Simulation summary

| Compound | Space group | Theory | E_form [eV per atom] |
|---|---|---|---|
| orthorhombic CdGaAlSiAs4 | P2221, No. 17 | r2SCANh | -0.36 |